At the r²SCAN+rVV10 level, Sc4RhTe (Pnma) shows a formation energy from the elements of -0.8 eV atom⁻¹.
At the r2SCAN level, Ru₅Si₃ (Pbam) shows an atomic volume of 13 Å³/atom.